Simulation summary

compound & symmetry & system & method & remark & result \\
\hline
Co & P63/mmc & in hydrostatic tension & PBEsol & past the first instability in PBEsol & E$_{strain}$ at 8% mean linear strain 342.1 meV per atom; E$_{strain}$ at 10% mean linear strain 498.7 meV per atom; E$_{strain}$ at 12% mean linear strain 671.2 meV per atom; E$_{strain}$ at 14% mean linear strain 855.4 meV per atom; E$_{strain}$ at 16% mean linear strain 1047.8 meV per atom; E$_{strain}$ at 18% mean linear strain 1245.4 meV per atom \\
[VO(H$_2$O)$_5$]²⁺(aq) + C$_2$H$_4$O$_7$P$_2$⁴⁻(aq) ⇌ [VO(C$_2$H$_5$O$_7$P$_2$)(OH)(H$_2$O)$_2$]²⁻(aq) + 2 H$_2$O & - & ligand, in any protonation state: 1-hydroxyethane-1,1-diphosphonate & ωB97M-V/SMD//B3LYP-D4 with 12 explicit outer waters & this method missed its lab check; the method's mean absolute error on like measurements is 2.5 log units; a structure keeps a stray imaginary mode & binding constant expressed as log10 K at 25 °C 19.3; standard Gibbs free energy of reaction at 25 °C -110.2 kJ mol⁻¹ \\
the reaction PH* → H* + P* on Mo/Si-terminated tetragonal MoSi2(110) & - & - & r²SCAN+rVV10//rev-vdW-DF2 & not checked against measurements & reaction energy at infinite separation of the adsorbed species -0.68 eV \\
Ta$_4$N$_5$ & I4/m & Ga-for-N substitution, most stable of the symmetry-inequivalent sites & PBEsol on r²SCAN geometries & not checked against measurements & dissolution energy of Ga with bulk Ga and N$_2$ as reference states 4.73 eV \\
reaction WO2Cl2(g) + 8/3 BH3(g) → W(s) + 2/3 BCl3(g) + 2 BH2OH(g) + H2(g) & - & - & optB88-vdW//rev-vdW-DF2 & this method missed its lab check, putting depositions too far uphill & reaction energy from total electronic energies -3.36 eV; reaction Gibbs energy at 200 °C with all gaseous species at partial pressures of 1 bar -3.03 eV; reaction Gibbs energy at 300 °C with all gaseous species at partial pressures of 1 bar -3.00 eV; reaction Gibbs energy at 400 °C with all gaseous species at partial pressures of 1 bar -2.97 eV \\
OH-terminated α-cristobalite SiO$_2$(101) with 4.9 OH nm⁻² as single silanols & - & reaction O-SiH2(NEt2)* + N2H4 → O-SiH2(NHNH2)* + HNEt2 (co-reactant's ligand exchange; following O-H* + SiH2(NEt2)2 → O-SiH2(NEt2)* + HNEt2; the grafted Si is bonded to one O of the surface), computational cell spanning 1.63 nm^2 & transition-state theory on HSE06-D3(BJ)//r²SCAN+rVV10 with a CCSD(T) cluster correction & r2SCAN+rVV10 missed its lab check on barriers; a higher saddle may lie on the way; the products lie above the transition state & log10(k/s⁻¹) from the adsorbed state at 300 °C 3.7; log10(k/s⁻¹) from the adsorbed state at 400 °C 4.8 \\
nickel monoaluminide & Pm-3m & zinc atoms randomly occupying aluminum lattice sites, Al-site fraction 24%, overall site fraction 11.8/100 & r²SCAN on PBEsol geometries & - & N(E$_F$) 0.47 states/(eV atom) \\
pristine Ir(111) & - & band of the wag of CH2 bonded to C and Ir (mixed with the rock of CH3 bonded to C; one mode per cell) at the reacting site after the step ZnEt2 → ZnEt* + Et*, slab model with a cell area of 1.0 nm² & r²SCAN+rVV10 & such values missed their lab check in r2SCAN+rVV10; noisy force constants; the product may have lower forms & vibrational frequency in the harmonic approximation 1161 cm^-1; harmonic wavenumber after deuteration (H → D) 930 cm^-1 \\
polar Pca2_1 Hf$_{0.5}$Zr$_{0.5}$O$_2$(001) slab between the Ta faces of two TaN(111) electrodes shorted together & - & 8 cation planes thick, ordered alloy, rock-salt TaN strained to fit the film, abrupt single-domain model, polarization counted from cubic fluorite, with 1/2 H added for each outermost cation at its top interface, polarized away from the top interface, planes counted from the interface that the polarization points away from & r²SCAN+rVV10 & not checked against measurements & Fermi-level density of states of cation layer 1 0.12 per eV per cation; Fermi-level density of states of cation layer 2 0.011 per eV per cation; Fermi-level density of states of cation layer 3 0.00054 per eV per cation; Fermi-level density of states of cation layer 4 6.2e-05 per eV per cation; Fermi-level density of states of cation layer 5 5.3e-05 per eV per cation; Fermi-level density of states of cation layer 6 0.00070 per eV per cation \\
hafnium orthosilicate & I4$_1$/amd & complex of a F-for-O substitution and a La-for-Hf substitution, ground-state structure at each charge state q & HSEsol & not checked against measurements & charge-state transition level (0/+) referenced to the VBM 0.25 eV; pressure dependence of the (+1/0) level above E$_V$, d(E$_T$ − E$_V$)/dP -5 meV/GPa; d[E$_C$ − ε(+1/0)]/dP 28 meV/GPa \\
gallium antimonide & F-43m & uniaxial strain ε$_{zz}$, z ⊥ (110), ε$_{xx}$ = ε$_{yy}$ = ε$_{xy}$ = 0 & r²SCAN & - & volumetric strain at a tensile strain of 1.2% 1.2 %; volumetric strain at a tensile strain of 3% 3.0 %; volumetric strain at a tensile strain of 6% 6.0 %; volumetric strain at a tensile strain of 9% 9.0 %; volumetric strain at a tensile strain of 12% 12.0 %; volumetric strain at a tensile strain of 15% 15.0 % \\
Si$_3$N$_4$ (amorphous, surface NH$_2$: 4.3 nm⁻², surface NH: 4.3 nm⁻²) & - & band of the umbrella of CH3 bonded to Si (3 modes per cell) at the reacting site after the step N-H* + SiMe3(NMe2) → N-SiMe3* + HNMe2, slab model with a cell area of 1.2 nm² & PBEsol & not checked against measurements; one small patch, and a learned potential made the glass; the product may have lower forms; rough, from few k-points & infrared band strength per cell, summed over the two in-plane axes 92 km/mol \\
interstitial H near the interface of Si3N4 on Si(001) & - & 1.5 Å into the amorphous Si3N4 from interface 2, bonded to 1 N at charge +1, bonded to 1 Si at charge -1, Fermi level at the VBM of Si, against H2 molecules & HSE06 & one site in one model; not checked against measurements & defect formation energy E$_f$ for q = +1 -1.21 eV \\
zinc-blende GaAs & F-43m & Ca on Ga's site, charge -1, atom: Ga with 4 As at 2.40 to 2.47 Å, 4.1 Å from the defect & r²SCAN & - & ground-state Bader charge of Ga 0.67 e; defect-induced change in the Bader charge on gallium 0.00 e \\
bare InAs(110) & - & surface In atom (bonded to 3 As, and to N of the adsorbate; level with the adsorbate-free surface's top heavy atom) beside the adsorbed product of the step SiH3(NiPr2) → SiH3* + NiPr2*, coverage 0.64 per nm² & r²SCAN+rVV10 & the product may have lower forms & minimum bond distance r$_{min}$(In–As) 2.61 Å; longest In–As bond length 2.81 Å; In–N(ads) bond length 2.07 Å \\
the reaction HfCpCl3* + SiH3* → HfCpCl2* + SiH3Cl* on Si-terminated HfSi(210) (axes b < c < a) & - & - & harmonic transition-state theory on RPBE//rev-vdW-DF2 & - & base-10 logarithm of the per-site forward rate constant in s⁻¹ at 200 °C and unit coverages 3.4; base-10 logarithm of the per-site forward rate constant in s⁻¹ at 300 °C and unit coverages 5.0; base-10 logarithm of the per-site forward rate constant in s⁻¹ at 400 °C and unit coverages 6.2; lg(k$_{rev}$/s⁻¹) at 300 °C, site-normalised, unit coverages 3.6 \\
sublimation In2(C4H7O3)2(Me)4(s) → In2(C4H7O3)2(Me)4(g) (C4H7O3 has SMILES COC(=O)C(C)[O-]) & - & molecular crystal, space group P21 & rev-vdW-DF2 & this method missed its lab check on differences between like compounds & zero-point energy contribution to the sublimation enthalpy -7.9 kJ mol⁻¹ \\
trimolybdenum silicide & Pm-3n & vacancy-mediated Li diffusion, substitutional on the Mo site, paired with V_Mo & r²SCAN & - & Q$_{Bader}$(Li), lowest-energy state 0.85 e; Li magnetic moment in the lowest-energy configuration 0 μB; relaxation volume Ω$_{rel}$ of the lowest-energy state -5.6 Å³; closest Li-Si contact in the lowest-energy structure 2.60 Å; closest Li-Mo contact in the lowest-energy structure 2.71 Å \\
the reaction Si2H6* → SiH3SiH2* + H* on Si-terminated TaSi2(10-12) precovered with 15.7 F per nm² & - & 1.53 nm² cell & RPBE//rev-vdW-DF2 & the surface itself rearranges; the layer rearranges into a lower form than its reference; it may split as it lands; the layer has a lower arrangement that the search missed; counts from the reactant's rearranged layer; the search may have missed a lower arrangement of the layer; may include a further rebuilding of the surface; the reactant is unbound in this method, so this means little & E$_a$ from the adsorbed reactant 0.95 eV \\
diamond-cubic Ge & Fd-3m & interstitial Ta, in the growth that favours it most, with chemical potentials relative to the elements of -0.67 eV for Ta & r²SCAN with HSE06 band edges & an unsure finite-size correction; a lower state may be missing; not checked against measurements & formation energy in the -1 charge state with the Fermi level at the valence band maximum 5.89 eV \\
boron nitride & F-43m & Fe at an interstitial site, net charge: -1, unpaired electrons: 1 & HSE06 (partly with r²SCAN force constants) + T-matrix & not checked against measurements; the defect's scattering is probably a little low; a charged defect's resonance can depend on the cell's size; leaves out scattering by the defect's spin or reorientation; from a small supercell, whose images affect the defect strongly & first (lowest) phonon-scattering resonance frequency, from phase shifts, whether sharp or broad 3.9 THz \\
tetragonal (P42/nmc) ZrO2 with Mg on 6.25% of the cation sites and W on 6.25% of the cation sites & - & stress-free, one quasi-random Zr28Mg2W2O64 cell & HSE06 & not checked against measurements; the tetragonal cell is distorted, and is tetragonal only on average & calculated E$_g$ (counting any defect levels) 4.50 eV \\
silicon (111) surface, initially bare with a (2×2) adatom and rest-atom structure, with 2.6 × 10¹⁴ F atoms/cm² adsorbed & - & reaction 1/2 F2(g) → F(surface), in-plane supercell area: 1.53 nm2 & HSE06//r²SCAN+rVV10 & r2SCAN+rVV10 missed its lab check on metals; a rebuilt layer, which a real surface needn't reach & mean ΔE$_{rxn}$ from zero up to this coverage -4.91 eV; mean reaction energy between 1.3 nm⁻² and this coverage -5.05 eV \\
β-ZrF$_4$(100) with one extra ZrF$_4$ unit & - & reaction Zr* + F* + CF3COOH(g) → Zr(CF3COO)* + HF(g) at the added Zr atom (originally bonded to 6 F), in-plane supercell area: 1.54 nm2 & HSE06-D3(BJ)//r²SCAN+rVV10 & not checked against measurements & reaction energy ΔE for taking up the ligand -0.41 eV \\
indium zinc oxide (amorphous, 1 In per 2 Zn) & - & In atom (bonded to 5 O at 2.07 to 2.20 Å), undefected host, quenched structure no. 5 & HSE06 on r²SCAN geometries & such values missed their lab check, which had only other elements; a learned potential made the glass; the sign means little, as η is near 1 & C_Q (e²qQ/h) of ¹¹⁵In -190 MHz \\
a shorted capacitor of polar (Pca21) Hf0.5Zr0.5O2 (111) between Pt(111) electrodes & - & 6 cation planes thick, ordered alloy, fcc Pt strained to fit the film, abrupt single-domain model, polarization counted from cubic fluorite, with 1 O removed for each outermost cation at its top interface, polarized toward the top interface & PBEsol on r²SCAN+rVV10 geometries & the same calculation in HSE06 missed its lab check; an electrode reconstructed; the film became polar in the plane at an interface & n-type Schottky barrier with polarisation pointing away from the interface 1.90 eV; electron Schottky barrier height with polarization pointing toward the interface 1.03 eV; φ$_{Bp}$ at the interface where P points from the electrode into the film 2.08 eV; depth of the valence-band maximum below the electrode Fermi level (P toward the interface) 2.95 eV \\
H-passivated diamond(110) & - & neutral S atom on C's site, 1.07 nm² simulation cell & HSE06-D3(BJ)//r²SCAN+rVV10 & r2SCAN+rVV10 missed its lab check; a carrier lies partly on the slab's underside; its electronic state is in doubt; the dopant has lost some of that site's bonds; the reference's carrier lies at the surface, so it depends on that one's depth & E$_{seg}$ from atomic layer 5 to atomic layer 2 (negative if favourable) -2.61 eV \\
bare Au(111) surface & - & surface Au atom (bonded to 9 Au, and to Ti of the adsorbate; level with the adsorbate-free surface's top heavy atom; one of 3 alike) beside the adsorbed product of the step TiCl4 → TiCl3* + Cl*, adsorbed at a surface density of 0.86 × 10¹⁴ per cm² & PBEsol ΔSCF on r²SCAN+rVV10 geometries & its lab check passed, but had no case like this; the real surface's full reconstruction is left out; the product may have lower forms & binding energy of the Au 4f7/2 photoemission line (zero at the Fermi level, calibrated using one measured line) 83.79 eV; binding energy offset of the gold 4f7/2 photoemission peak from the substrate's own peak -0.15 eV \\
amorphous Ga-Zn oxide (Ga:Zn = 2:1) & - & Zn atom (bonded to 4 O; 3.58 Å from the defect) at interstitial H (charge -1; as H on metal; nearest metals Ga at 1.7 Å, Ga at 1.8 Å, Zn at 2.7 Å, Zn at 3.0 Å and Ga at 3.1 Å) & r²SCAN & not checked against measurements; a learned potential made the glass; usually not the lowest form at this charge; without the cell's charged background, about 0.2 eV higher per unit of positive charge; with the core hole its sign may differ & initial-state Zn 1s core-level binding energy shift relative to the Zn average in the defect-free film -0.27 eV; Zn 1s binding energy shift in the initial-state approximation, relative to the same atom without the defect -0.18 eV \\
polar orthorhombic (Pca21) ZrO2 with Ce on 12.5% of the cation sites & - & (111) film at +2% biaxial strain, one quasi-random Zr28Ce4O64 cell, uniform polarization reversal through the tetragonal structure & LDA & the same calculation in r2SCAN+rVV10 missed its lab check; probably an upper bound; real films switch at far lower fields & intrinsic coercive field for forward switching, from the steepest slope of the energy path 4.3 MV/cm; intrinsic coercive field from the maximum slope of the switching path, backward 4.9 MV/cm \\
Al$_2$O$_3$ on InGaZnO$_4$ (both amorphous) & - & Sn on Ga's site with added H (charge +2; 2.0 Å into the amorphous InGaZnO4 from the interface; nearest its centre are O at 1.5 Å, O at 1.7 Å and H at 1.8 Å) in a stack & PBEsol on HSE06 geometries & atoms' shifts narrowly missed their lab check; one small model of the interface; includes a wider rearrangement of the stack & defect-induced initial-state Ga 2p CLS of a single atom at 3.1 Å from the centre of the defect 0.40 eV; defect-induced initial-state O 1s CLS of a single atom at 3.1 Å from the centre of the defect 0.79 eV; defect-induced initial-state Ga 2p CLS of a single atom at 3.2 Å from the centre of the defect 0.77 eV; defect-induced initial-state O 1s CLS of a single atom at 3.3 Å from the centre of the defect 0.66 eV; defect-induced initial-state Al 2p CLS of a single atom at 3.4 Å from the centre of the defect 0.53 eV; defect-induced chemical shift of the oxygen 1s binding energy (initial state, one atom, lower-valued of 2 environments at 3.6 Å from the defect centre) 0.18 eV \\
bixbyite indium(III) oxide & Ia-3 & Ag-for-In substitution, In site with 6 O ligands, mean bond length 2.19 Å, net spin moment 1 μB when the charge is +1 and 0 μB when it is 0, metastable geometry at charge +1 & HISS & the host also self-traps holes; such barriers missed their lab check, and real ones can be far lower & hole capture barrier from Marcus theory (initial charge state 0) 0.00 eV \\